First-principles data

Si, complex of a substitutional boron impurity and manganese at an interstitial site, charge 0, spin 2, about Cs symmetry, nucleus: Si with 4 Si at 2.35 to 2.36 Å, 4.8 Å from the atom with the most spin, mean of 2 alike by hybrid DFT (HSE06) -> net spin on the atom (in its Voronoi cell) 0.015 electrons, net s spin on the atom (in its PAW sphere) 0.002 electrons, net p spin on the atom (in its PAW sphere) 0.006 electrons, net d spin on the atom (in its PAW sphere) 0.001 electrons
beta-SiC, carbon–silicon divacancy, 3C polytype, charge -1, spin 1/2, about Cs symmetry, nucleus: Si with 4 C at 1.83 to 1.91 Å, 1.83 Å from the atom with the most spin by DD-PBE0 on HSE06 geometries -> net spin on the atom (in its Voronoi cell) 0.007 electrons